First-principles data

r²SCAN predicts that P located at the Σ5 (001) twist grain boundary of fcc Rh (lowest-energy interstitial site, one solute atom per 0.72 nm²) (remark: this method missed its lab check) has a segregation energy from a substitutional site in bulk Rh (negative if bound) of -1.27 eV.